DFT results

We ran r²SCAN+rVV10 on monoclinic (P21/c) Hf0.5Zr0.5O2 with Mg on 3.12% of the cation sites and compensating vacancies on 1.56% of the O sites (clamped to the polar phase's (111) plane at +3% biaxial strain, in its own lowest orientation, one quasi-random Zr16Hf15MgO63 cell) and found that its volume per cation is 34.00 Å³ and its average biaxial film stress σf (compressive negative) is 1.0 GPa. When zinc blende Al0.67Sc0.33N with Y on 16.7% of the cation sites (stress-free, one quasi-random Al24Sc16Y8N48 cell) is calculated with r²SCAN+rVV10, the volume per cation is 25.53 Å³. We ran r²SCAN+rVV10 on antipolar orthorhombic (Pbca) ZrO2 with Ba on 3.12% of the cation sites and compensating vacancies on 1.56% of the O sites (clamped to the polar phase's (001) plane at 0% biaxial strain, in its own lowest orientation, one quasi-random Zr31BaO63 cell) and found that its volume per cation is 34.18 Å³ and its average biaxial film stress σf (compressive negative) is 1.5 GPa. When tetragonal (P42/nmc) Hf0.5Zr0.5O2 co-doped with Gd on 12.5% and Ge on 6.25% of the cation sites, with compensating vacancies on 3.12% of the O sites (unstressed, disorder represented by a single Hf13Zr13Gd4Ge2O62 quasirandom cell) is calculated with r²SCAN+rVV10, the volume per cation is 33.72 Å³. We ran r²SCAN+rVV10 on ZrO2 + 6.25 at.% Y (cation basis), orthorhombic Pbca, antipolar, with 1.56% of O sites empty to balance the dopant charge (polar-phase (111) in-plane lattice, ε∥ = +2%, this phase in its lowest-energy epitaxial orientation, single quasirandom Zr30Y2O63 supercell) and found that its volume per cation is 34.81 Å³ and its average biaxial film stress σf (compressive negative) is 6.9 GPa. We ran r²SCAN+rVV10 on tetragonal (P42/nmc) ZrO2 with N on 3.12% of the anion sites and compensating vacancies on 1.56% of the O sites (clamped to the polar phase's (111) plane at +2% biaxial strain, in its own lowest orientation, Zr32O61N2 cell) (remark: the tetragonal cell is distorted, and is tetragonal only on average) and found that its volume per cation is 34.33 Å³ and its average biaxial film stress σf (compressive negative) is 3.9 GPa. We ran r²SCAN+rVV10 on tetragonal ZrO2 in P42/nmc with non-compensating O vacancies at 6.25% of the O sites (fully relaxed Zr32O60 supercell) and found that its volume per cation is 33.26 Å³. When rock salt GaN with Mg on 2.08% of the cation sites and O on 2.08% of the anion sites (stress-free, one quasi-random Ga47MgN47O cell) is calculated with r²SCAN+rVV10, the volume per cation is 18.67 Å³. We ran r²SCAN+rVV10 on wurtzite GaN with Zn on 16.7% of the cation sites and Ti on 16.7% of the cation sites ((0001) film at 0% biaxial strain, one quasi-random Ga32Zn8Ti8N48 cell) and found that its volume per cation is 23.11 Å³, its c/a ratio is 1.615, its mean wurtzite internal parameter u is 0.3787 and its average biaxial film stress σf (compressive negative) is 0.0 GPa. We ran r²SCAN+rVV10 on Co-substituted polar orthorhombic ZrO2 with Co on 6.25% of cation sites and 3.12% of the O sites vacant to compensate it (at zero stress, one Zr30Co2O62 SQS realization, spatially uniform switching, roles of polar and spacer layers exchanged) and found that its VTS per cation is 33.88 Å³ and its theoretical band-gap energy (at the transition state) is 2.0 eV. When Gd-substituted polar orthorhombic Hf0.5Zr0.5O2 with Gd on 6.25% of cation sites and 1.56% of the O sites vacant to compensate it ((111) film, -3% biaxial strain, Hf15Zr15Gd2O63 SQS cell, homogeneous polarization switching via the tetragonal phase) is calculated with r²SCAN+rVV10 (remark: 4f levels left out), the VTS per cation is 33.18 Å³ and the theoretical band-gap energy (at the transition state) is 4.0 eV. When Ti-doped monoclinic HfO2 (P21/c) with 6.25% of cation sites substituted (polar-phase (111) in-plane lattice, ε∥ = +2%, this phase in its lowest-energy epitaxial orientation, single quasirandom Hf30Ti2O64 supercell) is calculated with r²SCAN+rVV10, the volume per cation is 32.85 Å³ and the average biaxial film stress σf (compressive negative) is -2.5 GPa. When monoclinic (P21/c) HfO2 with Ba on 6.25% of the cation sites and compensating vacancies on 3.12% of the O sites (clamped to the polar phase's (001) plane at 0% biaxial strain, in its own lowest orientation, one quasi-random Hf30Ba2O62 cell) is calculated with r²SCAN+rVV10, the volume per cation is 35.07 Å³ and the average biaxial film stress σf (compressive negative) is 0.7 GPa. When Pca21-phase ZrO2 with aluminum on 6.25% of its cation sites, 1.56% of its O sites vacant to compensate and a further 3.12% vacant without compensation (0 GPa, one Zr30Al2O61 quasirandom supercell, lowest of the unconstrained ferroelectric switching paths found, 32 formula units) is calculated with r²SCAN+rVV10 (remark: the saddle is unconfirmed), the VTS per cation is 33.10 Å³ and the theoretical band-gap energy (at the transition state) is 1.7 eV. When wz-AlN:In,Y with 16.7% In and 16.7% Y as percentages of all cation sites (unstressed, disorder represented by a single Al32In8Y8N48 quasirandom cell) is calculated with r²SCAN+rVV10, the volume per cation is 24.40 Å³, the c/a ratio is 1.583 and the mean wurtzite internal parameter u is 0.3851. We ran r²SCAN+rVV10 on wz-AlN:Li,Ta with 8.33% Li and 8.33% Ta as percentages of all cation sites (unstressed, disorder represented by a single Al40Li4Ta4N48 quasirandom cell) and found that its volume per cation is 21.44 Å³, its c/a ratio is 1.564 and its mean wurtzite internal parameter u is 0.3907. When gallium-doped Al0.83Sc0.17N, hexagonal BN-like polymorph with planarity enforced, 16.7% cation-site doping (unstressed, disorder represented by a single Al32Sc8Ga8N48 quasirandom cell) is calculated with r²SCAN+rVV10, the volume per cation is 21.01 Å³ and the c/a ratio is 1.274. When wz-GaN:Zn,Si with 12.5% Zn and 12.5% Si as percentages of all cation sites (0 GPa, one Ga36Zn6Si6N48 quasirandom supercell, lowest of the unconstrained ferroelectric switching paths found, 48 formula units) is calculated with r²SCAN+rVV10, the VTS per cation is 22.72 Å³, the c/a ratio at the saddle point is 1.647 and the theoretical band-gap energy (at the transition state) is 1.7 eV. When m-ZrO2 (P21/c) (in-plane lattice fixed to the polar phase's (111) plane at +1% biaxial strain, most stable orientation of this phase) is calculated with r²SCAN+rVV10, the volume per cation is 33.49 Å³ and the average biaxial film stress σf (compressive negative) is -4.8 GPa. We ran r²SCAN+rVV10 on Ti-substituted Pca2₁ Hf0.5Zr0.5O2, 6.25% of cation sites ((001) film, +1% epitaxial strain, one Hf15Zr15Ti2O64 SQS supercell) and found that its volume per cation is 33.72 Å³, its average anion off-centering along the polar direction, relative to the fluorite sites is 0.264 Å and its average biaxial film stress σf (compressive negative) is 3.9 GPa. We ran r²SCAN+rVV10 on lutetium-doped AlN, hexagonal BN-like polymorph with planarity enforced, 16.7% cation-site doping (epitaxially strained to the (0001) plane of the wurtzite phase at 0% biaxial strain, single Al40Lu8N48 SQS) and found that its volume per cation is 20.32 Å³, its c/a ratio is 1.423 and its average biaxial film stress σf (compressive negative) is -28.2 GPa. When wurtzite Al0.75Sc0.25N with Gd on 16.7% of the cation sites (stress-free, one quasi-random Al28Sc12Gd8N48 cell, lowest unconstrained path found for polarization reversal in 48 formula units) is calculated with r²SCAN+rVV10 (remark: 4f levels left out), the VTS per cation is 25.08 Å³, the c/a ratio at the saddle point is 1.500 and the theoretical band-gap energy (at the transition state) is 2.9 eV. When Sc-doped m-ZrO2 (P21/c), 6.25 cat% Sc, with 1.56% compensating O vacancies (polar-phase (111) in-plane lattice, ε∥ = +3%, this phase in its lowest-energy epitaxial orientation, single quasirandom Zr30Sc2O63 supercell) is calculated with r²SCAN+rVV10, the volume per cation is 34.41 Å³ and the average biaxial film stress σf (compressive negative) is 1.1 GPa. When Mo-doped polar orthorhombic (Pca2_1) HfO2 with Mo on 6.25% of the cation sites and compensating vacancies on 3.12% of the cation sites (0 GPa, one Hf29Mo2O64 quasirandom supercell, lowest of the unconstrained ferroelectric switching paths found, 32 formula units) is calculated with r²SCAN+rVV10 (remark: the saddle is unconfirmed), the VTS per cation is 33.22 Å³ and the theoretical band-gap energy (at the transition state) is 2.5 eV.